First-principles data

ordered CsNa1.5Li0.5Sb0.5As0.5 (space group Pm, #6); LDA (remark: without LO-TO splitting); highest Γ-point phonon frequency 289 1/cm
SrLi2 (space group P6/mmm, #191); LDA; DOS near EF (about ±0.2 eV) 0.622 states/eV per atom; average Fermi velocity 5.700 10⁵ m/s
Cu2FeSiS4 (space group I-42m, #121); r2SCAN (remark: not the ground state; without LO-TO splitting); highest Γ-point phonon frequency 492 1/cm
NbCu2 (space group I4/mmm, #139); HSE06; E_form 0.12 eV per atom
BeZnSi2Sb4 (space group I-4, #82); r2SCAN (remark: without LO-TO splitting); highest Γ-point phonon frequency 469 1/cm
MnMoAl (space group P4/nmm, #129); PBEsol; ρ_calc 7.399 g/cm^3; average nearest-neighbor distance 2.525 Å; a-axis lattice constant 2.999 Å; c 8.877 Å; average nearest-neighbor distance at the 14-coordinate Mo site 2.804 Å
MgVO3 (space group Cmcm, #63), under biaxial strain of -0.8% in the (100) plane; HSE06; a-axis lattice constant 5.278 Å; lattice parameter b 9.996 Å; c 5.175 Å; ρ_calc 2.998 g/cm^3; average nearest-neighbor distance 1.810 Å; shortest bond length from V to its first coordination sphere 1.630 Å
CdScS2 (space group R-3m), on the lattice of MgScS2; r2SCAN; calculated band gap 0.00 eV
HfRuCoSi (space group F-43m, #216); PBEsol; E_form -0.62 eV per atom
In4Al2NSbAs4 (space group Pm, #6), +1.5% [100] uniaxial strain; HSE06; volume 25.1 A^3/atom
In3Ga4P6As (space group R3m, #160), +3% equibiaxial strain in (0001), other strain components zero; HSE06; average nearest-neighbor distance 2.452 Å; shortest bond length from As to its first coordination sphere 2.522 Å; distance from arsenic to the furthest atom in its first coordination sphere 2.665 Å
TlAlPAs (space group R3m), on the lattice of InAlPAs; PBEsol (remark: without LO-TO splitting); highest Γ-point phonon frequency 440 1/cm
VIr2Rh (space group P4/mmm, #123), under biaxial strain of -1% in the (110) plane; LDA; DOS near EF (about ±0.2 eV) 0.532 states/eV per atom; average Fermi velocity 5.006 10⁵ m/s; E(ε) − E(0) 6.625 meV/atom; average in-plane normal stress (+ tensile, − compressive) -7.971 GPa
Ni3CuAl2 (space group P3m1, #156); PET-OMat-S (machine-learned potential); E_form -0.06 eV per atom
V2MoO8 (space group Cmm2, #35), +2% equibiaxial strain in (001), other strain components zero; LDA; E(ε) − E(0) 14.44 meV/atom; average in-plane normal stress (+ tensile, − compressive) 9.142 GPa
Y2ZrO5 (space group Cmcm, #63); r²SCAN+D3(BJ); relative permittivity εr (electronic contribution, averaged over directions) 4.149; directionally averaged long-wavelength refractive index 2.037